Simulation summary

Compound, Symmetry, System, Method, Remark, Surface energy σ [J/m2]
ZnHg2Te3(010), Cc, slab thickness = 20.3 Å, DFT (PBEsol), -, 0.25
Ti2NbPd, P4/mmm, "(110) surface, 6.7 Å film", SOGGA, doubtful: it includes the strain energy of another functional's geometry, 2.32
IrLi2Si3(10-10), P63/mmc, slab thickness = 4.3 Å, r2SCAN meta-GGA, -, 0.96
GaAlGe, F-43m, "(110) surface, 8.8 Å film", DFT-LDA, doubtful: it includes the strain energy of another functional's geometry, 0.86